Ba₂ScVN₄ (space group P4mm, No. 99), under biaxial strain of -2.4% in the (100) plane
functional: DFT-PBE
density of states within about 0.2 eV of the Fermi level: 0.155 states/eV per atom
energy relative to the unstrained cell: 6.600 meV/atom
mean in-plane stress, positive in tension: -2.690 GPa

La₂AgCuSi₂ (space group P-6m2, No. 187)
functional: DFT (LDA)
density of states within about 0.2 eV of the Fermi level: 0.644 states/eV per atom